First-principles data

r2SCAN+rVV10 gives a shorted FeCAP made of (001)-oriented Pca21 ZrO2 and (111)-oriented, titanium-terminated TiN electrodes (8 cation planes thick, rock-salt TiN strained to fit the film, abrupt single-domain model, polarization counted from cubic fluorite, with 1/2 O added for each outermost cation at its top interface, polarized toward the top interface) (remark: the same calculation in HSE06 missed its lab check) an n-type SBH (polarization away from the interface) of 0.90 eV, a Schottky barrier for electrons ΦBn (P toward the contact) of 0.37 eV, an EF − EV at the interface that the polarisation points away from of 3.51 eV and a Φp (P pointing toward the interface) of 4.04 eV.